Simulation summary

MACE-MPA-0 (machine-learned potential) run on La₄Cd₂Zn₂SbP₃O₄ (#42) finished: volume = 19.9 Å³ per atom
HSE06 run on GaAl₄P₄As(010) (#8), 7.8 Å film finished: ionization energy = 6.11 eV